First-principles data

compound  method  remark  log10 of the upper limit to the high-pressure-limit rate constant (s⁻¹) at 200 °C  log10 of the upper limit to the high-pressure-limit rate constant (s⁻¹) at 300 °C  log10 of the upper limit to the high-pressure-limit rate constant (s⁻¹) at 400 °C
the gas-phase reaction [InMe2(NMe2)]2 → 2 InMe2(NMe2)  a collision-limit estimate on PBE0-D3(BJ)  not checked against measurements  -1.2  2.5  5.0
gas-phase reaction [InMe2(NEt2)]2 → 2 InMe2(NEt2)  a collision-limit estimate on ωB97M(2)//PBE0-D3(BJ)  not checked against measurements  -2.4  1.5  4.2